{"compound": "CoSi", "space_group": "P2₁3, cubic", "system": "suspended (111)-oriented film, 0.76 nm in thickness,, asymmetric 12-layer slab, Co-terminated top cut 0.71 Å above the underlying Si layer, ordered Cl adlayer of 3 atoms nm⁻² on top, 300 K, transport direction [12̄1]", "method": "r2SCAN", "remark": "not checked against measurements; magnetic here, unlike the bulk, perhaps spuriously; functionals differ widely on its moments", "Sharvin conductance per unit width with EF shifted by -0.2 eV [G₀/nm]": 1.68, "Sharvin conductance per unit width with EF shifted by -0.1 eV [G₀/nm]": 1.40, "Sharvin conductance per unit width with EF shifted by +0.1 eV [G₀/nm]": 1.40, "Sharvin conductance per unit width with EF shifted by +0.2 eV [G₀/nm]": 2.05}